Simulation summary

Task: estimate the r2SCAN result for YTiPd₆ [P4/mmm].
Answer: reflectance (λ = 450 nm) 54 %, reflectance (λ = 550 nm) 57 %, reflectance (λ = 633 nm) 65 % and reflectance (λ = 650 nm) 64 %

Q: What does r2SCAN give for WFeNi₂ [I4/mmm]?
A: The reflectance (λ = 450 nm) is 59 %, the reflectance (λ = 550 nm) is 56 %, the reflectance (λ = 633 nm) is 57 % and the reflectance (λ = 650 nm) is 56 %.

Task: estimate the r2SCAN result for Sc₄IrCu₃ [R3̄m].
Answer: reflectance (λ = 450 nm) 35 %, reflectance (λ = 550 nm) 39 %, reflectance (λ = 633 nm) 46 % and reflectance (λ = 650 nm) 47 %

Task: estimate the r2SCAN result for ZrMnNi₄ [F4̄3m].
Answer: reflectance (λ = 450 nm) 47 %, reflectance (λ = 550 nm) 61 %, reflectance (λ = 633 nm) 68 % and reflectance (λ = 650 nm) 69 %

Task: estimate the r2SCAN result for Ca₃Au₄Zn₂In₂ [P3̄m1].
Answer: reflectance (λ = 450 nm) 60 %, reflectance (λ = 550 nm) 57 %, reflectance (λ = 633 nm) 61 % and reflectance (λ = 650 nm) 62 %

Task: estimate the r2SCAN result for TiRhPdGe [I4̄m2].
Answer: reflectance (λ = 450 nm) 53 %, reflectance (λ = 550 nm) 54 %, reflectance (λ = 633 nm) 52 % and reflectance (λ = 650 nm) 52 %

Task: estimate the r2SCAN result for Zr₂Rh₂Au [P4/mbm].
Answer: reflectance (λ = 450 nm) 49 %, reflectance (λ = 550 nm) 46 %, reflectance (λ = 633 nm) 49 % and reflectance (λ = 650 nm) 49 %

Task: estimate the r2SCAN result for Zr₂NbIr [P4/mmm].
Answer: reflectance (λ = 450 nm) 57 %, reflectance (λ = 550 nm) 62 %, reflectance (λ = 633 nm) 63 % and reflectance (λ = 650 nm) 63 %

Q: What does r2SCAN give for Ba₂RhPdGa₆ [R3̄m]?
A: The reflectance (λ = 450 nm) is 56 %, the reflectance (λ = 550 nm) is 59 %, the reflectance (λ = 633 nm) is 54 % and the reflectance (λ = 650 nm) is 53 %.

Task: estimate the r2SCAN result for Sr₈PdGe₂ [C2/m].
Answer: reflectance (λ = 450 nm) 44 %, reflectance (λ = 550 nm) 40 %, reflectance (λ = 633 nm) 43 % and reflectance (λ = 650 nm) 44 %

Q: What does r2SCAN give for PbTaS₂ [P6₃/mmc]?
A: The reflectance (λ = 450 nm) is 38 %, the reflectance (λ = 550 nm) is 37 %, the reflectance (λ = 633 nm) is 35 % and the reflectance (λ = 650 nm) is 35 %.

Task: estimate the r2SCAN result for Sr₂Pt₃AuZn₄ [P4̄m2].
Answer: reflectance (λ = 450 nm) 51 %, reflectance (λ = 550 nm) 65 %, reflectance (λ = 633 nm) 66 % and reflectance (λ = 650 nm) 66 %

Q: What does r2SCAN give for Sr₃Pd₇Ga₂ [R3̄m]?
A: The reflectance (λ = 450 nm) is 51 %, the reflectance (λ = 550 nm) is 57 %, the reflectance (λ = 633 nm) is 58 % and the reflectance (λ = 650 nm) is 57 %.

Q: What does r2SCAN give for Zr₃GaN [Cmcm]?
A: The reflectance (λ = 450 nm) is 45 %, the reflectance (λ = 550 nm) is 46 %, the reflectance (λ = 633 nm) is 50 % and the reflectance (λ = 650 nm) is 50 %.

Task: estimate the r2SCAN result for Hf₃Mn₂Rh [P4/mmm].
Answer: reflectance (λ = 450 nm) 50 %, reflectance (λ = 550 nm) 50 %, reflectance (λ = 633 nm) 52 % and reflectance (λ = 650 nm) 52 %

Task: estimate the r2SCAN result for CaNiSi [P2₁3].
Answer: reflectance (λ = 450 nm) 57 %, reflectance (λ = 550 nm) 58 %, reflectance (λ = 633 nm) 56 % and reflectance (λ = 650 nm) 57 %